Simulation summary

compound	symmetry	system	theory	remark	result
NiAs-type nickel(II) telluride	-	-	LDA	-	density of electronic states g(E) within roughly 0.2 eV on either side of the Fermi level 0.609 states/eV per atom; average Fermi velocity 4.790 10⁵ m/s
orthorhombic KLaSi<sub>4</sub> (potassium lanthanum silicide)	Pmmm	ε<sub>biax</sub> = +2% in the (100) plane	RPBE+D3	-	density of electronic states g(E) within roughly 0.2 eV on either side of the Fermi level 0.426 states/eV per atom
tetragonal TiNbO<sub>4</sub> (titanium niobium oxide)	I-4m2	[110] axis strained uniaxially by +1.6%	LDA	-	density of electronic states g(E) within roughly 0.2 eV on either side of the Fermi level 0.673 states/eV per atom; largest local spin magnetic moment μ<sub>spin</sub> 0.001 μ_B
orthorhombic ordered Sr<sub>1.5</sub>Ca<sub>1.5</sub>AuHg	Amm2	ε<sub>biax</sub> = -1% in the (001) plane	GGA-PBEsol	doubtful	density of electronic states g(E) within roughly 0.2 eV on either side of the Fermi level 0.564 states/eV per atom